Calculated properties

Q: What does SevenNet-0 (machine-learned potential) give for Cu2WTi [P4mm] (remark: doubtful: it relaxed to a cell whose proportions differ from the given one's by over 8%)?
A: The arithmetic mean of the Voigt and Reuss shear moduli is 48.96 GPa, the isotropic Young's modulus in the Voigt–Reuss–Hill (VRH) scheme is 135.4 GPa, the elastic constant C11 is 236.5 GPa, the elastic constant C12 is 179.3 GPa, the elastic constant C13 is 174.2 GPa and the elastic constant C33 is 217.0 GPa.

Task: estimate the HSE result for barium titanate [Amm2].
Answer: calculated bandgap energy 3.7 eV
Experiment gives BaTiO3 (tetragonal perovskite) a band gap of 3.2 eV (approximate value).